With ωB97M-V//ωB97X-D3(BJ), we obtain for gaseous ScCl3(NCMe) (name: (acetonitrile)trichloroscandium) a ΔE_relax of the anion (neutral geometry → rearranged minimum) of -1.21 eV.